{"formula": "H-covered Si(001)-2×1", "case": "band of the rock of SiH2 bonded to two Si (mixed with the rock of GeH2 bonded to two Si; one mode per cell) at the reacting site before the step H* + H* → H2(g) (with one atom from each of two neighbouring top atoms that aren't dimerised (SiH-H and GeH-H); each site atom also has an outer H), 2.4 nm² cell", "xc": "GGA-PBEsol", "remark": "less sure, as it couples to atoms that were held", "harm. freq. [cm-1]": 380}